First-principles data

We ran r2SCAN meta-GGA on Li2BiSbS4 (Pmma) (2 + 2 superlattice) and found that its formation energy from the elements is -0.76 eV per atom.

We ran GGA-PBE on Ga$_2$Al$_2$SiCO$_2$ (#156) (superlattice with 1/1 periodicity) and found that its formation energy from the elements is -0.58 eV per atom.

When HfNbN$_2$ (#187) is calculated with GGA-PBE, the formation energy from the elements is -1.39 eV per atom.

We ran optB88-vdW on ZrWSSe$_3$ (#164) (superlattice with 2/2 periodicity) (remark: doubtful: it includes the strain energy of another functional's geometry) and found that its formation energy from the elements is -0.94 eV per atom.

When ZrSnSi$_4$C$_2$Ge$_4$ (#25) (superlattice with 2/2 periodicity) is calculated with GGA-PBEsol, the formation energy from the elements is 0.23 eV per atom.

We ran PBE+D3(BJ) on ordered In$_{0.25}$Ga$_{0.25}$Al$_{0.5}$As$_{0.25}$P$_{0.5}$Sb$_{0.25}$ (#6) (superlattice with 1/1 periodicity) (remark: doubtful: it includes the strain energy of another functional's geometry) and found that its formation energy from the elements is -0.24 eV per atom.

We ran PET-OMAD-S (machine-learned potential) on Li$_3$PSe$_2$S$_2$ (#111) (superlattice with 2/2 periodicity) and found that its formation energy from the elements is -0.84 eV per atom.

When Nb6AlGa (Pm-3) (1 + 1 superlattice) is calculated with GGA-PBEsol, the formation energy from the elements is -0.20 eV per atom.

When HfGeSi2O8 (Imm2) (1 + 1 superlattice) is calculated with GGA-PBE (remark: doubtful: it includes the strain energy of another functional's geometry), the formation energy from the elements is -2.47 eV per atom.

We ran rVV10 on NbMoSSe$_3$ (#25) and found that its formation energy from the elements is -0.78 eV per atom.

We ran DFT-LDA on Li4TeSeO6 (P1) (2 + 2 superlattice) and found that its formation energy from the elements is -1.84 eV per atom.

We ran revPBE on TaMoW$_6$ (#166) (superlattice with 2/2 periodicity) (remark: doubtful: it includes the strain energy of another functional's geometry) and found that its formation energy from the elements is -0.04 eV per atom.

When LiCuClBr (#6) (superlattice with 2/2 periodicity) is calculated with PBE+D3 (remark: doubtful: it includes the strain energy of another functional's geometry), the formation energy from the elements is -1.27 eV per atom.

We ran SevenNet-0 (machine-learned potential) on Cd2MnNiS4 (P3m1) (1 + 1 superlattice) and found that its formation energy from the elements is -0.46 eV per atom.

We ran GGA-PBEsol on FeNiB$_2$ (#26) and found that its formation energy from the elements is -0.40 eV per atom.

When ordered TiW$_{0.5}$Mo$_{0.5}$Si$_2$ (#25) is calculated with GGA-PBE (remark: doubtful: it includes the strain energy of another functional's geometry), the formation energy from the elements is -0.33 eV per atom.

We ran DFT-LDA on WGeSi (#63) and found that its formation energy from the elements is -0.21 eV per atom.

We ran PET-OMAD-S (machine-learned potential) on ordered AlAs$_{0.5}$P$_{0.5}$ (#123) (superlattice with 1/1 periodicity) and found that its formation energy from the elements is -0.28 eV per atom.

We ran MACE-MPA-0 (machine-learned potential) on ZrWN$_2$ (#187) and found that its formation energy from the elements is -0.77 eV per atom.

When a two-dimensional crystal of BiSbTe$_3$ is calculated with r²SCAN+D3(BJ) (remark: doubtful: it includes the strain energy of another functional's geometry), the formation energy from the elements is -0.13 eV per atom.

We ran MACE-MPA-0+D3(BJ) (machine-learned potential) on Sr4As2O (I4/mmm) and found that its formation energy from the elements is -1.71 eV per atom.

When InLiO (#123) is calculated with GGA-PBE, the formation energy from the elements is -1.11 eV per atom.

We ran SevenNet-l3i5 (machine-learned potential) on CsLuSeS (P2/m) (1 + 1 superlattice) and found that its formation energy from the elements is -1.75 eV per atom.

We ran PET-OMat-S (machine-learned potential) on LiTaS$_3$ (#161) and found that its formation energy from the elements is -0.97 eV per atom.

We ran GGA-PBEsol on FePtB$_2$ (#26) and found that its formation energy from the elements is -0.18 eV per atom.

We ran DFT-LDA on HfNbCN (#156) and found that its formation energy from the elements is -1.32 eV per atom.

When Cs2Pb2Br3Cl3 (R-3m) (2 + 2 superlattice) is calculated with PBE+D3(BJ) (remark: doubtful: it includes the strain energy of another functional's geometry), the formation energy from the elements is -1.57 eV per atom.

We ran r²SCAN+rVV10 on YTaSi2 (Pmc21) (remark: doubtful: it includes the strain energy of another functional's geometry) and found that its formation energy from the elements is -0.57 eV per atom.

When PdPtGeSi (#4) (superlattice with 2/2 periodicity) is calculated with WC (remark: doubtful: it includes the strain energy of another functional's geometry), the formation energy from the elements is -0.54 eV per atom.

When ordered Zr$_2$CSe$_{0.5}$S$_{0.5}$ (#187) (superlattice with 1/1 periodicity) is calculated with MACE-MPA-0 (machine-learned potential), the formation energy from the elements is -1.29 eV per atom.

When YInN2 (R-3m) is calculated with DFT-LDA, the formation energy from the elements is -1.07 eV per atom.

When MnAlSi (#129) is calculated with GGA-PBEsol, the formation energy from the elements is -0.36 eV per atom.